DFT results

We ran r²SCAN with semicore states on an In atom (bonded to 5 O at 2.06 to 2.20 Å) in melt-quenched amorphous InGaZnO₄ (quench rate 3 K/ps) (quenched sample no. 3, free of defects) (remark: such values missed their lab check, which had only other elements; a learned potential made the glass) and found that its ¹¹⁵In C_Q is -276 MHz.